{"compound": "CsCl-type ruthenium monosilicide", "system": "averaged over orientations, single crystal with fully diffuse surfaces", "method": "r2SCAN+SOC + a Boltzmann size-effect model", "remark": "not checked against measurements; its bulk resistivity comes from a calculation that missed its lab check", "ρ_film (5 nm, 295 K) [μΩ-cm]": 19.3, "ρ_film (10 nm, 295 K) [μΩ-cm]": 12.7, "ρ_film (20 nm, 295 K) [μΩ-cm]": 8.97, "ρ_film (50 nm, 295 K) [μΩ-cm]": 6.38}
{"compound": "LuGe2", "space_group": "Cmcm", "system": "(010) top surface, current along [001], single crystal with fully diffuse surfaces", "method": "r2SCAN + a Boltzmann size-effect model", "remark": "not checked against measurements; its bulk resistivity comes from a calculation that missed its lab check", "ρ_film (5 nm, 295 K) [μΩ-cm]": 22.0, "ρ_film (10 nm, 295 K) [μΩ-cm]": 19.1, "ρ_film (20 nm, 295 K) [μΩ-cm]": 17.7}
{"compound": "Nb3Be2", "space_group": "P4/mbm", "system": "(111) top surface, current in that plane and perpendicular to [10-1], single crystal with fully diffuse surfaces", "method": "r2SCAN + a Boltzmann size-effect model", "remark": "not checked against measurements; its bulk resistivity comes from a calculation that missed its lab check", "ρ_film (5 nm, 295 K) [μΩ-cm]": 56.1, "ρ_film (10 nm, 295 K) [μΩ-cm]": 50.5, "ρ_film (20 nm, 295 K) [μΩ-cm]": 47.8}
{"compound": "C54 TiGe2", "space_group": "Fddd", "system": "averaged over orientations, single crystal with fully diffuse surfaces, with a the shortest axis and c the longest", "method": "PBEsol + a Boltzmann size-effect model", "remark": "not checked against measurements; its bulk resistivity comes from a calculation that missed its lab check", "ρ_film (5 nm, 295 K) [μΩ-cm]": 26.8, "ρ_film (10 nm, 295 K) [μΩ-cm]": 20.1, "ρ_film (20 nm, 295 K) [μΩ-cm]": 16.5, "ρ_film (50 nm, 295 K) [μΩ-cm]": 14.4}
{"compound": "B2 MgAg", "system": "(110) top surface, current along [001], single crystal with fully diffuse surfaces", "method": "r2SCAN + a Boltzmann size-effect model", "remark": "not checked against measurements; its bulk resistivity comes from a calculation that missed its lab check", "ρ_film (5 nm, 295 K) [μΩ-cm]": 8.20, "ρ_film (10 nm, 295 K) [μΩ-cm]": 6.38, "ρ_film (20 nm, 295 K) [μΩ-cm]": 5.22}
{"compound": "LiPd2Sn", "space_group": "Fm-3m", "system": "(111) top surface, current along [10-1], single crystal with fully diffuse surfaces", "method": "r2SCAN + a Boltzmann size-effect model", "remark": "not checked against measurements; its bulk resistivity comes from a calculation that missed its lab check; the phonons aren't converged; the lattice has imaginary phonons at 295 K in one or more functionals", "ρ_film (5 nm, 295 K) [μΩ-cm]": 17.7, "ρ_film (10 nm, 295 K) [μΩ-cm]": 13.5, "ρ_film (20 nm, 295 K) [μΩ-cm]": 11.2}
{"compound": "RhZn", "space_group": "Pm-3m, no. 221", "system": "averaged over orientations, single crystal with fully diffuse surfaces", "method": "PBEsol + a Boltzmann size-effect model", "remark": "not checked against measurements; its bulk resistivity comes from a calculation that missed its lab check", "ρ_film (5 nm, 295 K) [μΩ-cm]": 11.7, "ρ_film (10 nm, 295 K) [μΩ-cm]": 8.54, "ρ_film (20 nm, 295 K) [μΩ-cm]": 6.79, "ρ_film (50 nm, 295 K) [μΩ-cm]": 5.69}
{"compound": "CuAuSn", "space_group": "I4/mmm, no. 139", "system": "(101) top surface, current along [010], single crystal with fully diffuse surfaces", "method": "r2SCAN + a Boltzmann size-effect model", "remark": "not checked against measurements; its bulk resistivity comes from a calculation that missed its lab check", "ρ_film (5 nm, 295 K) [μΩ-cm]": 21.4, "ρ_film (10 nm, 295 K) [μΩ-cm]": 15.2, "ρ_film (20 nm, 295 K) [μΩ-cm]": 12.0}
{"compound": "Heusler ScNi2Ga", "system": "averaged over orientations, single crystal with fully diffuse surfaces", "method": "r2SCAN + a Boltzmann size-effect model", "remark": "not checked against measurements; its bulk resistivity comes from a calculation that missed its lab check", "ρ_film (5 nm, 295 K) [μΩ-cm]": 31.4, "ρ_film (10 nm, 295 K) [μΩ-cm]": 26.3, "ρ_film (20 nm, 295 K) [μΩ-cm]": 23.9, "ρ_film (50 nm, 295 K) [μΩ-cm]": 22.5}
{"compound": "Ni3Sn", "space_group": "Pmmn", "system": "(111) top surface, current along [10-1], single crystal with fully diffuse surfaces, with the a axis shorter than b", "method": "r2SCAN + a Boltzmann size-effect model", "remark": "not checked against measurements; its bulk resistivity comes from a calculation that missed its lab check", "ρ_film (5 nm, 295 K) [μΩ-cm]": 16.3, "ρ_film (10 nm, 295 K) [μΩ-cm]": 12.0, "ρ_film (20 nm, 295 K) [μΩ-cm]": 9.60}
{"compound": "MoIr3", "space_group": "P63/mmc", "system": "(11-20) top surface, current in that plane and perpendicular to [0001], single crystal with fully diffuse surfaces", "method": "r2SCAN + a Boltzmann size-effect model", "remark": "not checked against measurements; its bulk resistivity comes from a calculation that missed its lab check", "ρ_film (5 nm, 295 K) [μΩ-cm]": 24.6, "ρ_film (10 nm, 295 K) [μΩ-cm]": 19.9, "ρ_film (20 nm, 295 K) [μΩ-cm]": 17.3}
{"compound": "epsilon1-Cu3Ge", "space_group": "Pmmn", "system": "averaged over orientations, single crystal with fully diffuse surfaces, with the a axis shorter than b", "method": "r2SCAN + a Boltzmann size-effect model", "remark": "not checked against measurements; its bulk resistivity comes from a calculation that missed its lab check", "ρ_film (5 nm, 295 K) [μΩ-cm]": 16.6, "ρ_film (10 nm, 295 K) [μΩ-cm]": 12.3, "ρ_film (20 nm, 295 K) [μΩ-cm]": 9.90, "ρ_film (50 nm, 295 K) [μΩ-cm]": 8.46}
{"compound": "Pt2CdZn", "space_group": "P4/mmm, no. 123", "system": "(111) top surface, current in that plane and perpendicular to [1-10], single crystal with fully diffuse surfaces", "method": "r2SCAN + a Boltzmann size-effect model", "remark": "not checked against measurements; its bulk resistivity comes from a calculation that missed its lab check", "ρ_film (5 nm, 295 K) [μΩ-cm]": 11.2, "ρ_film (10 nm, 295 K) [μΩ-cm]": 7.32, "ρ_film (20 nm, 295 K) [μΩ-cm]": 5.13}
{"compound": "ZrCo2Si2", "space_group": "I4/mmm, no. 139", "system": "(100) top surface, current along [010], single crystal with fully diffuse surfaces", "method": "r2SCAN + a Boltzmann size-effect model", "remark": "not checked against measurements; its bulk resistivity comes from a calculation that missed its lab check", "ρ_film (5 nm, 295 K) [μΩ-cm]": 31.6, "ρ_film (10 nm, 295 K) [μΩ-cm]": 24.6, "ρ_film (20 nm, 295 K) [μΩ-cm]": 20.7}
{"compound": "LaPd2Si2", "space_group": "I4/mmm, no. 139", "system": "averaged over orientations, single crystal with fully diffuse surfaces", "method": "r2SCAN + a Boltzmann size-effect model", "remark": "not checked against measurements; its bulk resistivity comes from a calculation that missed its lab check", "ρ_film (5 nm, 295 K) [μΩ-cm]": 33.8, "ρ_film (10 nm, 295 K) [μΩ-cm]": 27.0, "ρ_film (20 nm, 295 K) [μΩ-cm]": 23.5, "ρ_film (50 nm, 295 K) [μΩ-cm]": 21.4}
{"compound": "B19 MoRh", "system": "averaged over orientations, single crystal with fully diffuse surfaces", "method": "RPBE + a Boltzmann size-effect model", "remark": "not checked against measurements; its bulk resistivity comes from a calculation that missed its lab check; the lattice has imaginary phonons at 295 K in one or more functionals", "ρ_film (5 nm, 295 K) [μΩ-cm]": 20.4, "ρ_film (10 nm, 295 K) [μΩ-cm]": 16.8, "ρ_film (20 nm, 295 K) [μΩ-cm]": 15.0, "ρ_film (50 nm, 295 K) [μΩ-cm]": 13.9}
{"compound": "D022 Al3Hf", "system": "(110) top surface, current along [1-11], single crystal with fully diffuse surfaces, D022 structure", "method": "r2SCAN + a Boltzmann size-effect model", "remark": "not checked against measurements; its bulk resistivity comes from a calculation that missed its lab check", "ρ_film (5 nm, 295 K) [μΩ-cm]": 19.7, "ρ_film (10 nm, 295 K) [μΩ-cm]": 15.1, "ρ_film (20 nm, 295 K) [μΩ-cm]": 12.5}
{"compound": "cubic niobium carbide", "system": "(111) top surface, current in that plane and perpendicular to [10-1], single crystal with fully diffuse surfaces", "method": "r2SCAN + a Boltzmann size-effect model", "remark": "not checked against measurements; its bulk resistivity comes from a calculation that missed its lab check", "ρ_film (5 nm, 295 K) [μΩ-cm]": 32.7, "ρ_film (10 nm, 295 K) [μΩ-cm]": 28.3, "ρ_film (20 nm, 295 K) [μΩ-cm]": 26.3}
{"compound": "W2CoB2", "space_group": "Immm, no. 71", "system": "averaged over orientations, single crystal with fully diffuse surfaces", "method": "r2SCAN + a Boltzmann size-effect model", "remark": "not checked against measurements; its bulk resistivity comes from a calculation that missed its lab check", "ρ_film (5 nm, 295 K) [μΩ-cm]": 29.8, "ρ_film (10 nm, 295 K) [μΩ-cm]": 24.2, "ρ_film (20 nm, 295 K) [μΩ-cm]": 21.4, "ρ_film (50 nm, 295 K) [μΩ-cm]": 19.8}
{"compound": "LiPtGa2", "space_group": "Fm-3m, no. 225", "system": "(001) top surface, current in that plane and perpendicular to [110], single crystal with fully diffuse surfaces", "method": "r2SCAN + a Boltzmann size-effect model", "remark": "not checked against measurements; its bulk resistivity comes from a calculation that missed its lab check", "ρ_film (5 nm, 295 K) [μΩ-cm]": 21.7, "ρ_film (10 nm, 295 K) [μΩ-cm]": 16.4, "ρ_film (20 nm, 295 K) [μΩ-cm]": 13.4}
{"compound": "Zr3Al", "space_group": "Pm-3m, no. 221", "system": "averaged over orientations, single crystal with fully diffuse surfaces", "method": "PBEsol + a Boltzmann size-effect model", "remark": "not checked against measurements; its bulk resistivity comes from a calculation that missed its lab check", "ρ_film (5 nm, 295 K) [μΩ-cm]": 44.8, "ρ_film (10 nm, 295 K) [μΩ-cm]": 37.7, "ρ_film (20 nm, 295 K) [μΩ-cm]": 34.2, "ρ_film (50 nm, 295 K) [μΩ-cm]": 32.2}
{"compound": "D022 Al3Ta", "space_group": "I4/mmm", "system": "(111) top surface, current along [1-10], single crystal with fully diffuse surfaces, D022 structure", "method": "r2SCAN + a Boltzmann size-effect model", "remark": "not checked against measurements; its bulk resistivity comes from a calculation that missed its lab check", "ρ_film (5 nm, 295 K) [μΩ-cm]": 81.8, "ρ_film (10 nm, 295 K) [μΩ-cm]": 55.8, "ρ_film (20 nm, 295 K) [μΩ-cm]": 40.6}
{"compound": "TaB", "space_group": "Cmcm", "system": "averaged over orientations, single crystal with fully diffuse surfaces", "method": "RPBE + a Boltzmann size-effect model", "remark": "not checked against measurements; its bulk resistivity comes from a calculation that missed its lab check", "ρ_film (5 nm, 295 K) [μΩ-cm]": 23.8, "ρ_film (10 nm, 295 K) [μΩ-cm]": 17.2, "ρ_film (20 nm, 295 K) [μΩ-cm]": 13.5, "ρ_film (50 nm, 295 K) [μΩ-cm]": 11.2}
{"compound": "Ni5Al3", "space_group": "Cmmm, no. 65", "system": "(011) top surface, current along [100], single crystal with fully diffuse surfaces, with the a axis shorter than b", "method": "r2SCAN + a Boltzmann size-effect model", "remark": "not checked against measurements; its bulk resistivity comes from a calculation that missed its lab check", "ρ_film (5 nm, 295 K) [μΩ-cm]": 23.2, "ρ_film (10 nm, 295 K) [μΩ-cm]": 17.1, "ρ_film (20 nm, 295 K) [μΩ-cm]": 13.8}
{"compound": "Mg2Cu3Si", "space_group": "P63/mmc, no. 194", "system": "averaged over orientations, single crystal with fully diffuse surfaces", "method": "RPBE + a Boltzmann size-effect model", "remark": "not checked against measurements; its bulk resistivity comes from a calculation that missed its lab check", "ρ_film (5 nm, 295 K) [μΩ-cm]": 26.4, "ρ_film (10 nm, 295 K) [μΩ-cm]": 18.4, "ρ_film (20 nm, 295 K) [μΩ-cm]": 14.1, "ρ_film (50 nm, 295 K) [μΩ-cm]": 11.3}
{"compound": "SrAg2Si2", "space_group": "I4/mmm, no. 139", "system": "(100) top surface, current in that plane and perpendicular to [010], single crystal with fully diffuse surfaces", "method": "r2SCAN + a Boltzmann size-effect model", "remark": "not checked against measurements; its bulk resistivity comes from a calculation that missed its lab check", "ρ_film (5 nm, 295 K) [μΩ-cm]": 17.5, "ρ_film (10 nm, 295 K) [μΩ-cm]": 12.8, "ρ_film (20 nm, 295 K) [μΩ-cm]": 10.2}
{"compound": "CrB-type NbB", "space_group": "Cmcm", "system": "(010) top surface, current along [001], single crystal with fully diffuse surfaces", "method": "r2SCAN + a Boltzmann size-effect model", "remark": "not checked against measurements; its bulk resistivity comes from a calculation that missed its lab check", "ρ_film (5 nm, 295 K) [μΩ-cm]": 20.6, "ρ_film (10 nm, 295 K) [μΩ-cm]": 14.8, "ρ_film (20 nm, 295 K) [μΩ-cm]": 11.5}
{"compound": "CaZn2Al2", "space_group": "I4/mmm, no. 139", "system": "(101) top surface, current along [010], single crystal with fully diffuse surfaces", "method": "r2SCAN + a Boltzmann size-effect model", "remark": "not checked against measurements; its bulk resistivity comes from a calculation that missed its lab check", "ρ_film (5 nm, 295 K) [μΩ-cm]": 20.1, "ρ_film (10 nm, 295 K) [μΩ-cm]": 14.2, "ρ_film (20 nm, 295 K) [μΩ-cm]": 11.0}
{"compound": "half-Heusler MgNiBi", "space_group": "F-43m, no. 216", "system": "(111) top surface, current in that plane and perpendicular to [10-1], single crystal with fully diffuse surfaces", "method": "r2SCAN + a Boltzmann size-effect model", "remark": "not checked against measurements; its bulk resistivity comes from a calculation that missed its lab check", "ρ_film (5 nm, 295 K) [μΩ-cm]": 22.1, "ρ_film (10 nm, 295 K) [μΩ-cm]": 15.9, "ρ_film (20 nm, 295 K) [μΩ-cm]": 12.7}
{"compound": "CrB-type HfAl", "system": "averaged over orientations, single crystal with fully diffuse surfaces", "method": "r2SCAN+SOC + a Boltzmann size-effect model", "remark": "not checked against measurements; its bulk resistivity comes from a calculation that missed its lab check", "ρ_film (5 nm, 295 K) [μΩ-cm]": 50.1, "ρ_film (10 nm, 295 K) [μΩ-cm]": 41.0, "ρ_film (20 nm, 295 K) [μΩ-cm]": 36.5, "ρ_film (50 nm, 295 K) [μΩ-cm]": 33.9}
{"compound": "L21 Ni2ScAl", "system": "(001) top surface, current along [110], single crystal with fully diffuse surfaces", "method": "r2SCAN + a Boltzmann size-effect model", "remark": "not checked against measurements; its bulk resistivity comes from a calculation that missed its lab check", "ρ_film (5 nm, 295 K) [μΩ-cm]": 17.4, "ρ_film (10 nm, 295 K) [μΩ-cm]": 15.5, "ρ_film (20 nm, 295 K) [μΩ-cm]": 14.5}
{"compound": "nickel monosilicide", "space_group": "Pmmn, no. 59", "system": "averaged over orientations, single crystal with fully diffuse surfaces, with the a axis shorter than b", "method": "PBEsol + a Boltzmann size-effect model", "remark": "not checked against measurements; its bulk resistivity comes from a calculation that missed its lab check", "ρ_film (5 nm, 295 K) [μΩ-cm]": 22.2, "ρ_film (10 nm, 295 K) [μΩ-cm]": 16.2, "ρ_film (20 nm, 295 K) [μΩ-cm]": 12.9, "ρ_film (50 nm, 295 K) [μΩ-cm]": 10.8}